First-principles data

r2SCAN+U predicts that La8Ni3CoO16 (C2/m) (remark: the magnetic order is undecided) has a net magnetization of 0.04 μ_B/atom.
r2SCAN+rVV10 predicts that tetragonal AsIn₄Se₃ (I4/mmm) has a ΔH_f of -0.50 eV/atom.
HSE06 predicts that orthorhombic Cu₃O₄Sr (Cmmm) has a ΔH_f of -1.25 eV/atom.
r2SCAN predicts that a (112̄4)-oriented trigonal OTi₆ surface (P3̄1c) has a surface energy γ of 2.31 J/m2.
r2SCAN+rVV10 predicts that Lu3RhS6 (Fdd2) has a volume per atom of 21.9 A^3/atom.
PBEsol, at the ground state's structure gives triclinic AlBr₆La (P1̄) a predicted Ce³⁺ 5d level position below the host CBM of 0.93 eV.
r2SCAN+rVV10 gives trigonal C₁₄GeSi₁₃ (P3) a D_calc of 3.45 g/cm³, an energy above the convex hull of competing phases of 30 meV per atom and a cohesive energy per atom of 6.51 eV/atom.
Experiment gives Cs2O3Zr (Cmcm) a density of 5.2 g/cm³ (orthorhombic, theoretical (X-ray) density). r2SCAN+rVV10 gives orthorhombic Cs₂O₃Zr (Cmcm) a D_calc of 4.43 g/cm³, an energy above the convex hull of competing phases of 106 meV per atom and a cohesive energy per atom of 5.31 eV/atom.
r2SCAN+rVV10 gives GeSiS3 (P-1) a ΔH_f of -0.54 eV/atom.
r2SCAN gives the (010) surface of TaW (Cmmm) a surface energy γ of 2.95 J/m2.
r2SCAN+rVV10 gives the (301) surface of MoZn3In8Sn4Sb15Se (Cm) a surface energy γ of 0.56 J/m2.
r2SCANh gives Ba6SrPdSn8O24 (Pmm2) a volume per atom of 14.0 A^3/atom.
r2SCAN predicts that Y23Ir20 (P-1) has a ΔH_f of -0.85 eV/atom.
HSE06 predicts that CsRbAl2Te4 (C2/c) has a calculated band gap of 2.83 eV.
r2SCAN gives triclinic O₅Sc₂Ti (P1) a D_calc of 3.62 g/cm³, an energy above the convex hull of competing phases of -12 meV per atom and a cohesive energy per atom of 7.03 eV/atom.
r2SCAN predicts that tetragonal CuK₃O₂ (P4₁2₁2) has a ΔH_f of -1.19 eV/atom.
r2SCAN gives trigonal Al₃Ni₂Pt (P3̄m1) a ΔH_f of -0.79 eV/atom.
r2SCAN+rVV10 gives monoclinic As₈Na₂Sn₂Zn₇ (Pm) a ΔH_f of -0.28 eV/atom.
r2SCAN predicts that monoclinic AgIrNd₂ (P2₁/m) has a ΔH_f of -0.56 eV/atom.
r2SCAN gives hexagonal CNV₂ (P6₃/mmc) a bulk modulus B of 327 GPa.
r2SCAN gives tetragonal FeMn₁₅N₂₀V₄ (P4̄) a ΔH_f of -0.67 eV/atom.
r2SCAN+rVV10 gives Li2NbO3 (Immm) a D_calc of 4.73 g/cm³, an energy above the convex hull of competing phases of 81 meV per atom, a cohesive energy per atom of 5.67 eV/atom and an electronic DOS g(E_F) of 0.22 per eV per atom.
DD-r2SCANH with spin-orbit coupling gives monoclinic OsP₄Si₂ (P2₁) a smallest vertical gap relative to the band gap E_g, both from DD-r2SCANH of 0.15 eV.
r2SCAN predicts that cubic CoFe₃Sc₂ (P4₃32) has a net magnetization of 1.12 μ_B/atom.